the reaction Ta(CH3O)5(g) + 2 SiH3N(CH3)2(g) → TaSi2(s) + 2 CH3NCH2(g) + 5 CO(g) + 23/2 H2(g) by CCSD(T) with measured sublimation enthalpies and rev-vdW-DF2's formation energy of the solid → reaction enthalpy at 298 K 9.50 eV
TiSi2(s) formation via TiF4(g) + 4 SiH4(g) → TiSi2(s) + 2 SiF2(g) + 8 H2(g) by ωB97M(2) with measured sublimation enthalpies and rev-vdW-DF2's formation energy of the solid (remark: the same calculation in ωB97M-V missed its lab check) → reaction enthalpy at 298 K 0.85 eV
reaction Ir(MeCp)(cod)(g) + 7 N2H4(g) → Ir(s) + 14 HCN(g) + 33/2 H2(g), cod: 1,5-cyclooctadiene by ωB97M-V with measured sublimation enthalpies (remark: this method missed its lab check) → reaction enthalpy at 298 K 12.35 eV
reaction 1/2 [RhCl(PF3)2]2(g) → Rh(s) + 2 PF3(g) + Cl(g) by ωB97M(2) with measured sublimation enthalpies (remark: the same calculation in ωB97M-V missed its lab check) → reaction enthalpy at 298 K 3.33 eV
net ALD reaction MoF5(g) + 13/2 SiH2Cl2(g) → MoSi2(s) + 13/2 H2(g) + 5/4 SiF4(g) + 13/4 SiCl4(g) by ωB97M-V with measured sublimation enthalpies and rev-vdW-DF2's formation energy of the solid (remark: this method missed its lab check) → reaction enthalpy at 298 K -9.08 eV
reaction 5 [AlH(CH3)2]2(g) + TiI4(g) → TiAl2(s) + 4 Al(CH3)3(g) + 4 Al(CH3)2I(g) + 5 H2(g) by CCSD(T) with measured sublimation enthalpies and rev-vdW-DF2's formation energy of the solid → reaction enthalpy at 298 K 1.44 eV
reaction Al(CH3CH(CH2)CH3)3(g) + Ti(N(CH3)2)3Cp(g) → TiAl(s) + 5 CH3C(CH2)CH3(g) + 3 HCN(g) + 7/2 H2(g) by ωB97M-V with measured sublimation enthalpies and rev-vdW-DF2's formation energy of the solid (remark: this method missed its lab check) → reaction enthalpy at 298 K 6.19 eV
reaction [RhCl(CO)2]2(g) + SiHCl3(g) + 2 H2(g) → Rh2Si(s) + 4 CO(g) + 5 HCl(g) by ωB97M-V with measured sublimation enthalpies and rev-vdW-DF2's formation energy of the solid (remark: this method missed its lab check) → reaction enthalpy at 298 K 1.22 eV
reaction WBr5(g) + 9 SiH3Cl(g) → WSi2(s) + 5/2 SiBr2(g) + 9/2 SiCl2(g) + 27/2 H2(g) by ωB97M-V with measured sublimation enthalpies and rev-vdW-DF2's formation energy of the solid (remark: this method missed its lab check) → reaction enthalpy at 298 K 4.53 eV
reaction Ru(EtCp)2(g) + 37 O3(g) → Ru(s) + 14 CO2(g) + 37 O2(g) + 9 H2O(g) by ωB97M(2) with measured sublimation enthalpies (remark: the same calculation in ωB97M-V missed its lab check) → reaction enthalpy at 298 K -147.41 eV
reaction Ti(C6H6)2(g) + 3/2 [AlI3]2(g) + 9/2 H2(g) → Al3Ti(s) + 2 C6H6(g) + 9 HI(g) by ωB97M-V with measured sublimation enthalpies and rev-vdW-DF2's formation energy of the solid (remark: this method missed its lab check) → reaction enthalpy at 298 K 7.60 eV
reaction Mo((CH3)3CN)2Cl2(g) + 3/4 (CH3)2NNH2(g) → Mo(s) + 5/2 CH3C(CH3)NH(g) + 3/4 CH3NCH2(g) + 1/4 CH3CN(g) + 2 HCl(g) by ωB97M-V with measured sublimation enthalpies (remark: this method missed its lab check) → reaction enthalpy at 298 K 1.18 eV
reaction Cu(dmap)2(g) + 4 AlH3(N(CH3)3)(g) → CuAl2(s) + 2 AlH2(dmap)(g) + 4 N(CH3)3(g) + 4 H2(g), dmap: 1-dimethylamino-2-propoxide by ωB97M(2) with measured sublimation enthalpies and rev-vdW-DF2's formation energy of the solid (remark: the same calculation in ωB97M-V missed its lab check) → reaction enthalpy at 298 K -3.02 eV
reaction 2 Ir(EtCp)(cod)(g) + 9 Al(N(CH3)2)3(g) → Ir2Al9(s) + 27 CH3NCH2(g) + 15 C2H4(g) + 9/2 H2(g), cod: 1,5-cyclooctadiene by CCSD(T) with measured sublimation enthalpies and rev-vdW-DF2's formation energy of the solid → reaction enthalpy at 298 K 36.30 eV
the reaction Co(tmeda)Cl2(g) + Si3H8(g) → CoSi2(s) + tmeda(g) + SiCl2(g) + 4 H2(g), tmeda: tetramethylethylenediamine by ωB97M-V with measured sublimation enthalpies and rev-vdW-DF2's formation energy of the solid (remark: this method missed its lab check) → reaction enthalpy at 298 K -0.85 eV
the reaction IrCp(CO)2(g) + 2 Al(C2H5)3(g) → IrAl(s) + AlCp(g) + 3 C2H4(g) + 3 C2H6(g) + 2 CO(g) by ωB97M-V with measured sublimation enthalpies and rev-vdW-DF2's formation energy of the solid (remark: this method missed its lab check) → reaction enthalpy at 298 K 0.04 eV
the reaction Ni(CO)4(g) + Si2H6(g) → NiSi2(s) + 4 CO(g) + 3 H2(g) by ωB97M(2) with measured sublimation enthalpies and rev-vdW-DF2's formation energy of the solid (remark: the same calculation in ωB97M-V missed its lab check) → reaction enthalpy at 298 K 2.39 eV
reaction 2 Rh(acac)(CO)2(g) + 9 AlH(CH3)2(g) → Rh2Al9(s) + 2 CH3CCC(CH3)O(g) + 8 C2H2(g) + 6 CO(g) + 49/2 H2(g), acac: acetylacetonate by CCSD(T) with measured sublimation enthalpies and rev-vdW-DF2's formation energy of the solid → reaction enthalpy at 298 K 20.31 eV
reaction 11 Al(C2H5)3(g) + RuF5(g) → RuAl6(s) + 5 Al(C2H5)2F(g) + 23/2 C2H4(g) + 23/2 C2H6(g) by ωB97M-V with measured sublimation enthalpies and rev-vdW-DF2's formation energy of the solid (remark: this method missed its lab check) → reaction enthalpy at 298 K -12.91 eV
reaction 31 Ni(CH2CHCH2)Cp(g) + 12 SiCl4(g) + 55 H2(g) → Ni31Si12(s) + 31 CpH(g) + 31 CH3CHCH2(g) + 48 HCl(g) by ωB97M-V with measured sublimation enthalpies and rev-vdW-DF2's formation energy of the solid (remark: this method missed its lab check) → reaction enthalpy at 298 K -33.13 eV
the reaction Ni(iPr-amd)2(g) → Ni(s) + 2 CH3CH(CH3)NC(CH3)NC(CH3)CH3(g) + H2(g), iPr-amd: N,N'-diisopropylacetamidinate by ωB97M(2) with measured sublimation enthalpies (remark: the same calculation in ωB97M-V missed its lab check) → reaction enthalpy at 298 K 0.90 eV
reaction 3 IrF6(g) + 19/6 Si3H8(g) → Ir3Si5(s) + 9/2 SiF4(g) + 38/3 H2(g) by ωB97M(2) with measured sublimation enthalpies and rev-vdW-DF2's formation energy of the solid (remark: the same calculation in ωB97M-V missed its lab check) → reaction enthalpy at 298 K -51.99 eV
reaction 4 Ir(acac)3(g) + 5 SiHCl3(g) + 23 H2(g) → Ir4Si5(s) + 12 CH3CHCH2(g) + 12 CH2CO(g) + 15 HCl(g) + 12 H2O(g), acac: acetylacetonate by ωB97M-V with measured sublimation enthalpies and rev-vdW-DF2's formation energy of the solid (remark: this method missed its lab check) → reaction enthalpy at 298 K 15.48 eV
reaction Nb(N(CH3)2)5(g) + Si2H6(g) → NbSi2(s) + 5 CH3NCH2(g) + 11/2 H2(g) by ωB97M-V with measured sublimation enthalpies and rev-vdW-DF2's formation energy of the solid (remark: this method missed its lab check) → reaction enthalpy at 298 K 2.92 eV